Simulation summary

compound & space group & method & hyperbolic bandwidth [eV] & chroma C* & L* & CIE a* & b* & plasma energy (minimum over polarisation directions) [eV] \\
\hline
Nb$_2$Ta$_3$ & I4/mmm & r2SCAN & 0.00 & 7 & 71.7 & 5 & -4 & 8.09 \\